(10-13)-oriented BaAg4Cd surface in P6/mmm
functional: PBEsol
E_surf: 0.7 J/m²

(1 0 2)-oriented TlTaS3 surface in Pnma
functional: r2SCAN+rVV10
E_surf: 0.3 J/m²

(2 1 0)-oriented Ba4CaSb3O12 surface in Im-3m
functional: r2SCAN
E_surf: 0.8 J/m²

(1 1 -3)-oriented Ca5Hg7O12 surface in C2/c
functional: r2SCAN
remark: may be polar
E_surf: 0.7 J/m²

CdIn in R-3m, (11-20) surface
functional: r2SCAN+rVV10
E_surf: 0.6 J/m²

(2 1 1)-oriented CoAsTe surface in P213, no spin
functional: r2SCAN+rVV10
remark: may be polar
E_surf: 1.3 J/m²

(0001)-oriented Ti4C2ON surface in R-3m
functional: r2SCAN
E_surf: 1.6 J/m²

(0 0 1)-oriented Sr2MgBi2 surface in Cmc21
functional: r2SCAN+rVV10
remark: may be polar
E_surf: 0.7 J/m²

LiBaH3 in Pm-3m, (100) surface
functional: r2SCAN
E_surf: 0.7 J/m²

(0 0 1)-oriented NdBN2 surface in P21
functional: r2SCAN+rVV10
E_surf: 1.6 J/m²

HgCd3Sb3As2P3 in P1, (-211) surface
functional: r2SCAN
E_surf: 0.4 J/m²

(1 1 0)-oriented beta-copper aluminum dioxide surface
functional: r2SCAN
E_surf: 1.1 J/m²

(1 1 2)-oriented MgIn2GeN4 surface in I-4
functional: r2SCAN+rVV10
remark: may be polar
E_surf: 2.3 J/m²

(0 0 1)-oriented BiMo3Te3 surface in Imma
functional: r2SCAN+rVV10
E_surf: 0.2 J/m²

Sm5Bi6 in P4/nmm, (001) surface
functional: r2SCAN+rVV10
E_surf: 0.5 J/m²

GeSb2Te4 (GST-124) in R3m, (10-17) surface
functional: r2SCAN+rVV10
remark: may be polar
E_surf: 0.4 J/m²

ZnIn22SnO32 in P-42m, (111) surface
functional: r2SCAN+rVV10
E_surf: 0.7 J/m²

K2TaNbO6 in R3m, (12-32) surface
functional: r2SCAN
E_surf: 1.1 J/m²

(1 1 1)-oriented AuGa2 surface in Fm-3m
functional: r2SCAN
E_surf: 0.8 J/m²

(1 1 0)-oriented Re2Al surface in I4/mmm
functional: r2SCAN
E_surf: 2.8 J/m²

(01-13)-oriented BaCaMg4Bi4 surface in P-3m1
functional: r2SCAN
E_surf: 0.5 J/m²

P2S3 (diphosphorus trisulfide) in P2/c, (0 0 1) surface
functional: r2SCAN+rVV10
E_surf: 0.1 J/m²

(3 3 -1)-oriented Be3TeSe2 surface in Cc
functional: r2SCAN+rVV10
E_surf: 0.6 J/m²

Tl2CaSe2 in R-3m, (0001) surface
functional: r2SCAN+rVV10
E_surf: 0.2 J/m²